Simulation summary

We ran ωB97M-V without VV10//ωB97X-D3(BJ) on gaseous MoO2(Me-amd)2 (name: bis(N,N'-dimethylacetamidinato)dioxomolybdenum) and found that its net dipole moment is 6.24 D.
We ran RPBE on the 68° (-2 1 1 3)/(-2 1 1 -8) asymmetric GB in hcp Ru (remark: not checked against measurements) and found that its grain boundary formation energy is 1.94 J m-2.
When a Si dangling bond (backed by three O) with P in place of the Si near the interface of SiO2 on Si(110) (4.3 Å into the amorphous SiO2 from interface 2) is calculated with r²SCAN (remark: one site in one model; not checked against measurements), the passivation reaction energy (negative if exothermic) exchanging atoms with black P and Si (Fermi level at mid-gap of Si) is 0.95 eV.
We ran rev-vdW-DF2 on an adlayer of RhCp on Rh(211) (1.78 nm² cell) (remark: not checked against measurements; a forced packing, past saturation) and found that its integral formation energy per adsorbate at 5.1 nm⁻², Rh(s)/CH4(g)/H2(g) references is 5.35 eV.
We ran r²SCAN+rVV10 on tetragonal P42/nmc ZrO2 with Si substituting 6.25% of the cations (epitaxial constraint: polar phase (111), biaxial strain 0%, orientation of lowest energy for this phase, 1 SQS, Zr30Si2O64) (remark: this method missed its lab check) and found that its energy relative to the polar o-phase (Pca2_1) film is -35.6 meV per formula unit.
When gaseous In(NH2) (name: amidoindium) is calculated with binary-encounter-Bethe (BEB) theory on Hartree-Fock orbitals with an ωB97M-V threshold (remark: not checked against measurements), the σ_ion (total, electron impact, 70 eV) is 7.11 Å², the σ_ion (total, electron impact, 100 eV) is 6.91 Å², the σ_ion (total, electron impact, 200 eV) is 5.62 Å², the σ_ion (total, electron impact, 500 eV) is 3.45 Å² and the σ_ion (total, electron impact, 1000 eV) is 2.14 Å².
We ran r²SCAN+rVV10 on tetragonal HfO2:Ga,Nb (P42/nmc, 12.5% Ga and 12.5% Nb relative to all cations) (fully relaxed Hf24Ga4Nb4O64 supercell, one special quasi-random structure) (remark: the tetragonal cell is distorted, and is tetragonal only on average) and found that its mean atomic charge of Ga from Bader analysis is 2.02 e, its mean atomic charge of Hf from Bader analysis is 2.73 e, its mean atomic charge of Nb from Bader analysis is 2.87 e and its mean atomic charge of O from Bader analysis is -1.33 e.
We ran PBEsol on r²SCAN+rVV10 geometries on a shorted capacitor of polar (Pca21) Hf0.5Zr0.5O2 (001) between W(110) electrodes (8 cation planes thick, ordered alloy, bcc W strained to fit the film, abrupt single-domain model, polarization counted from cubic fluorite, with 1/2 O removed for each outermost cation at its top interface, polarized away from the top interface) (remark: the same calculation in HSE06 missed its lab check) and found that its electron barrier height for polarization directed away from the interface is 1.37 eV, its electron barrier Φe at the interface with positive bound polarization charge is 1.62 eV, its hole SBH at the interface on the tail side of the polarization vector is 2.68 eV and its EF − EV at the interface that the polarisation points towards is 2.44 eV.
We ran PBE0-D3(BJ) on r²SCAN+rVV10 geometries on the reaction Si-O + H2O → Si-OH + H-O of one molecule with one Si-O bond in amorphous Si40O70 (SiOₓ, x = 1.75) (one bond chosen as representative, 1.62 Å long, coordination 4 O at the attacked Si and 2 Si at the leaving O, angle at that O 125°) (remark: not checked against measurements; the glass is a bond-switching model) and found that its relative energy ΔE of the reactant complex (free gas + empty glass = 0) is -0.42 eV.
We ran r²SCAN + T-matrix and Boltzmann transport on P-site S (S_P) in zincblende boron phosphide (charge state +1, free-carrier scattering neglected) (remark: this method missed its lab check on dopants that give free carriers) and found that its threshold defect concentration (10% decrease in lattice thermal conductivity κ_lat, 300 K) is 2.2e+20 cm^-3.
We ran DFT-LDA on wurtzite Zn0.67Mg0.33O with S on 2.08% of the anion sites (stress-free, one quasi-random Zn32Mg16O47S cell) (remark: the same calculation in r2SCAN+rVV10 missed its lab check) and found that its εxx^∞ (x ⊥ c) is 4.06 and its high-frequency dielectric constant parallel to the c axis is 4.15.
When O_i defect in amorphous In-Ga-Zn oxide, cation ratio In:Ga:Zn = 2:3:1 (at a site where it rests at charge 0 as a peroxide ion, with O bonded to Ga at 2.06 Å, Ga at 2.24 Å, In at 2.28 Å, and O bonded to In at 2.19 Å, In at 2.45 Å) is calculated with HSE06 (relaxed in HSE06) (remark: a learned potential made the glass; not checked against measurements, and a related check on crystals missed; the RPA puts such levels lower in energy; one site in one model), the E_CBM - E(0/2−) is 0.70 eV.
We ran GGA-PBEsol on the band of the antisymmetric N-C stretch of CH3 bonded to N (mixed with the rock of CH3 bonded to N; bend of OH bonded to Si; the lower in wavenumber of 2 such; one mode per cell) at the reacting site after the step O-H* + HfCp(NMe2)3 → O-Hf(C5H5)(NMe2)2* + HNMe2 on OH-terminated α-cristobalite SiO2(101) with 4.9 single Si-OH groups per nm² (computational cell 1.6 nm² in area) (remark: not checked against measurements; the product may have lower forms; rough, from few k-points) and found that its in-plane infrared intensity Ix + Iy per cell is 21 km/mol.
When a Si atom (bonded to H and 3 C) of intact adsorbed SiHMe3 on hydroxylated monoclinic HfO2(-111) surface (2.3 terminal OH/nm², 2.3 bridging OH/nm²) (0.76 nm⁻² coverage) is calculated with r²SCAN ΔSCF on r²SCAN+rVV10 geometries (remark: not checked against measurements), the core-level Si 2p3/2 binding-energy shift (relative to Si bonded to H and 3 C in gaseous SiHMe3) is -0.19 eV, the initial-state part of the Si 2p3/2 shift (relative to Si bonded to H and 3 C in gaseous SiHMe3) is 1.01 eV and the final-state (screening) part of the Si 2p3/2 shift (relative to Si bonded to H and 3 C in gaseous SiHMe3) is -1.20 eV.
When an O atom (bonded to 1 In, 1 Ga and 1 Zn; 3.23 Å from the defect) at interstitial H (charge +1; as a hydroxyl; nearest metals Ga at 2.3 Å, Ga at 2.5 Å, Ga at 2.6 Å, In at 2.7 Å and In at 3.5 Å) in amorphous InGaZnO_x (In/Ga/Zn molar ratio 2/2/1) is calculated with r²SCAN (remark: not checked against measurements; a learned potential made the glass; includes a lasting rearrangement of the glass; without the cell's charged background, about 0.2 eV higher per unit of positive charge; with the core hole its sign may differ), the initial-state chemical shift of the O 1s binding energy from its mean in the defect-free film is -0.41 eV and the initial-state contribution to the O 1s binding energy shift, referenced to the same atom with no defect present is 0.02 eV.
When an O atom (bonded to 1 In, 1 Ga and 1 Zn; 2.95 Å from the defect) at an O vacancy (charge 0; the missing O was bonded to 1 In, 1 Ga and 1 Zn; nearest metals In at 1.5 Å, Zn at 1.7 Å, Ga at 2.7 Å, Zn at 2.9 Å and Zn at 3.5 Å) in InGaZnO4 (amorphous, low density, 4.75 g/cm³) is calculated with r²SCAN (remark: not checked against measurements; a learned potential made the glass; includes a lasting rearrangement of the glass; with the core hole its sign may differ), the initial-state chemical shift of the O 1s binding energy from its mean in the defect-free film is -0.46 eV and the initial-state contribution to the O 1s binding energy shift, referenced to the same atom with no defect present is -0.43 eV.
When the complex formed by Zn-site Cu and Zn-site Li (Cu_Zn–Li_Zn) in wurtzite zinc oxide (ground-state configuration in each charge state) is calculated with DD-r²SCAN (remark: not checked against measurements), the V_rel (q = -1, EF = VBM) is -3.5 Å^3, the Ω_rel for q = -1 with EF at the conduction-band minimum is -6.0 Å^3, the strain derivative of the defect formation energy, dE_f/dε, for biaxial tension in the (001) plane, q = -1, EF at the VBM is 25 meV/%, the dE_f/dε for uniaxial stress ∥ [100] (ε > 0 in tension, q = -1, EF = E_VBM, min. over orientations) is 6 meV/% and the upper limit over orientations of the formation energy vs. tensile strain slope, uniaxial stress along [100], charge -1, Fermi energy at the valence band edge is 7 meV/%.
We ran PBE0-D3(BJ) on the gas-phase reaction TiCl(OH)3 → TiCl(OH)2 + OH and found that its d(Ti-O) to the leaving ligand in the reactant is 1.782 Å, its overall Wiberg-Mayer bond order between the leaving ligand and the rest of the complex is 1.05, its relaxed force constant of the bond that breaks is 380 N/m, its Bader charge of the leaving ligand in the reactant is -0.56 e and its electronic dissociation energy with fragments kept at their geometries in the reactant is 477 kJ/mol.
We ran harmonic transition-state theory on optB88-vdW//rev-vdW-DF2 on the cleavage of adsorbed SiHOCH(CH3)2 into adsorbed SiOCH(CH3)2 and one H adatom on the Si-terminated (021) face of TiSi2 in the C49 structure (lattice constants ordered a < c < b) (remark: the same calculation in rev-vdW-DF2 missed its lab check on barriers; the surface itself rearranges) and found that its log10(kf/s⁻¹) at 200 °C is 10.9, its log10(kf/s⁻¹) at 300 °C is 11.5 and its log10(kf/s⁻¹) at 400 °C is 11.8.
When an O atom (bonded to 2 In and 1 Ga; 3.13 Å from the defect) at interstitial H (charge -1; as H on metal; nearest metals In at 1.8 Å, In at 2.0 Å, Ga at 2.8 Å, In at 3.0 Å and Ga at 3.1 Å) in amorphous indium gallium oxide with an atomic In:Ga ratio of 3:1 is calculated with HSE06 on r²SCAN geometries (remark: such values missed their lab check; a learned potential made the glass; usually not the lowest form at this charge), the ¹⁷O C_Q is 5.87 MHz.
When a rutile TiO2 supercell (8 formula units) containing 2 oxygen vacancies and 2 Mg substituting for Ti (lowest-energy arrangement identified, zero stress, space group P1, ideal rutile cell setting with a ≤ b) is calculated with GGA-PBEsol (remark: the same calculation in r2SCAN+rVV10 missed its lab check; the rutile cell is probably only metastable; undoped rutile TiO2 comes out much too soft), the frequency of the a-polarised soft phonon is 256 cm⁻¹, the soft-mode frequency (E ∥ b) is 126 cm⁻¹, the soft-mode wavenumber along c is 421 cm⁻¹, the a-axis soft-mode contribution normalized to the a-axis ionic dielectric constant is 0.10, the Δε_soft/ε_ion along b is 0.15 and the c-axis soft-mode contribution normalized to the c-axis ionic dielectric constant is 0.17.
When one H2 molecule on free-standing pristine monolayer h-BN (at the equilibrium physisorption geometry) is calculated with r²SCAN+rVV10, the COM–sheet midplane separation is 3.03 Å, the acute angle between the molecule's axis and the sheet's normal is 89 degrees, the Bader charge of the molecule is 0.00 e, the minimum H(molecule)–B(membrane) separation is 3.26 Å, the minimum H(molecule)–N(membrane) separation is 3.18 Å and the H-H bond length in the molecule is 0.742 Å.
We ran r²SCAN + transition-state theory with a kT/h prefactor on an O vacancy near the interface of amorphous HfO2 on amorphous In3GaZn2O8 (1.2 Å into the amorphous In3GaZn2O8 from interface 1, total charge +1, reaction: H in the O vacancy → the vacancy + H on a nearby anion) (remark: one path at one site in one model; not checked against measurements) and found that its order of magnitude, log10(k/s⁻¹), of the forward rate with zero-point vibrational energy correction at 125 °C is 2.9 and its order of magnitude, log10(k/s⁻¹), of the forward rate with zero-point vibrational energy correction at 400 °C is 7.2.
We ran transition-state theory on rev-vdW-DF2//r²SCAN+rVV10 on tetrakis(dimethylamido)hafnium adsorbed on a full inhibitor layer of trichloro(propyl)silane (bound by Si(nPr)Cl3 → SiC3H7* + 3 Cl*; 1.3 per nm²), less one molecule per cell, on clean tungsten (110) surface (1.48 nm² surface unit cell, gas-phase pressure of 10 Pa) (remark: not checked against measurements; the inhibitors move aside, over an unknown barrier; with estimated vibrations) and found that its log10(equilibrium coverage) of the molecularly adsorbed species at 250 °C, as a fraction of sites and with reactions neglected is 0.0.
We ran CCSD(T)//ωB97X-D3(BJ) on the gas-phase dissociative ionization e⁻ + Al(tBu)Cl2 → AlCl2⁺ + tBu + 2 e⁻ (remark: not checked against measurements) and found that its 0 K thermochemical threshold energy is 10.89 eV.
When Si-site Cd (Cd_Si) in β-silicon nitride is calculated with r²SCAN with HSE06 band edges + a polaron self-interaction correction (remark: such peaks were too low in GaN), the peak emission energy Eem for electron capture at charge -1 (if radiative) is 3.14 eV.
When an O atom (bonded to 1 Ga and 2 Zn; 2.88 Å from the defect) at interstitial H (charge -1; as H on metal; nearest metals Ga at 1.6 Å, Ga at 2.3 Å, Zn at 2.6 Å, Zn at 3.1 Å and Zn at 3.3 Å) in amorphous In-Ga-Zn oxide (In:Ga:Zn = 1:3:6) is calculated with r²SCAN (remark: such values missed their lab check; a learned potential made the glass; usually not the lowest form at this charge), the ¹⁷O C_Q is 5.51 MHz and the EFG asymmetry parameter η is 0.28.
We ran rev-vdW-DF2 on gaseous Li2(diglyme)(hfac)2(H2O) (from the crystal with space group P-1, 2 formula units per primitive cell, an ordered model of a disordered crystal) and found that its permanent electric dipole moment (μ) is 8.86 D and its average Li–O bond length is 2.038 Å.
We ran ωB97X-D3(BJ) on the gas-phase reaction HfCpCl3 + HOSiH2OSiH2OH → Hf(OSiH2OSiH2OH)CpCl2 + HCl (second reactant: a molecular model of a pair of neighbouring silanols; surface modeled: silica) and found that its ΔS_rxn at 298 K and 1 bar is -58.4 J/(mol K) and its zero-point vibrational energy contribution to the heat of reaction is -9.1 kJ/mol.
When gaseous ZnCl(OSiH3) (name: chloro(siloxo)zinc) is calculated with ωB97M-V//ωB97X-D3(BJ), the contribution of oxygen 2p atomic orbitals to the molecular orbital that loses an electron on vertical ionization is 55 %, the contribution of hydrogen 1s atomic orbitals to the molecular orbital that loses an electron on vertical ionization is 32 %, the contribution of silicon 3p atomic orbitals to the molecular orbital that loses an electron on vertical ionization is 5 % and the r_rms of the orbital vacated on vertical ionisation is 1.8 Å.
When the etch step *Ni + *OH + HBr(g) → *Ni-Br + H2O(g) (HBr turning OH into H2O; once the site has reacted with 1 HBr) on bare NiO(100) (1.38 nm² cell) is calculated with rev-vdW-DF2//r²SCAN+rVV10 (remark: not checked against measurements; includes a rearrangement after desorption; no Hubbard U), the ΔE_des of the gaseous product is -0.36 eV.
We ran r²SCAN+rVV10 on polar o-ZrO2 with 3.12% of the cations replaced by Sr and 1.56% of the O sites left vacant as compensation ((111) film, +1% biaxial strain, Zr31SrO63 SQS cell, homogeneous polarization switching via Pbcm with O crossing the cation planes) (remark: not checked against measurements) and found that its barrier height for polarization switching is 134.4 meV per formula unit, its energy of the switched state relative to the initial state, with the dopant sites unchanged is 0.1 meV per formula unit, its switched charge density along c divided by two (Ps) is 66.2 μC/cm² and its out-of-plane spontaneous polarization is 38.1 μC/cm².